garnet-type Li₃Lu₃Mo₂O₁₂ by r²SCAN+U -> net magnetization 0.0 μ_B/atom
SnAs in P6₃/mmc by r²SCAN+rVV10 -> net magnetization 0.0 μ_B/atom
Ag2CdGeS4 in P-42m by r²SCAN -> net magnetization 0.0 μ_B/atom
K₂PdV₂O₇ in C2/c by r²SCAN+rVV10 -> net magnetization 0.0 μ_B/atom
Mn₅Pt₇ in Pmmm by r²SCAN (remark: the magnetic order is undecided) -> net magnetization 0.0 μ_B/atom
Sc₂TiN₃ in C2/m by r²SCAN -> net magnetization 0.0 μ_B/atom
BaAl₄SnTe₈ in C2 by r²SCAN -> net magnetization 0.0 μ_B/atom
Mg₄PtCu in I422 by r²SCAN -> net magnetization 0.0 μ_B/atom
Sc₃Rh₄In in Im-3m by r²SCAN -> net magnetization 0.0 μ_B/atom
GeSe₂ in P-3m1 by optB86b-vdW -> net magnetization 0.0 μ_B/atom
Cu₃Ta₇O₁₉ in P6₃/m by r²SCAN+U -> net magnetization 0.0 μ_B/atom
Lu₃O₄F in C2/c by r²SCAN -> net magnetization 0.0 μ_B/atom
Hg-1234 (Ba₂Ca₃Cu₄HgO₁₀) by r²SCAN+U -> net magnetization 0.0 μ_B/atom
Zr₃Nb₂N₆ in P6₃/mmc by HSE06 -> net magnetization 0.0 μ_B/atom
Hf₄CN₃ in R-3m by r²SCAN -> net magnetization 0.0 μ_B/atom
V₂Mo₂O₁₁ in Imm2 by r²SCAN+rVV10 -> net magnetization 0.0 μ_B/atom
W₃Si₂O₁₃ in P31m by r²SCAN+U -> net magnetization 0.0 μ_B/atom
HfWTe in P4/nmm by r²SCAN+rVV10 -> net magnetization 0.0 μ_B/atom
Hf₃TeSe₅ in P31m by r²SCAN+D4 -> net magnetization 0.0 μ_B/atom
Mg₄₉Ge₁₇Bi₆Sb₄ in F-43m by r²SCAN -> net magnetization 0.0 μ_B/atom
YAM (Y₄Al₂O₉) by r²SCAN -> net magnetization 0.0 μ_B/atom
KGaTe₂ in C2 by r²SCAN+rVV10 -> net magnetization 0.0 μ_B/atom
TlBiO₂ in C2/c by r²SCAN -> net magnetization 0.0 μ_B/atom
PtTe2 in P-3m1 by optB86b-vdW -> net magnetization 0.0 μ_B/atom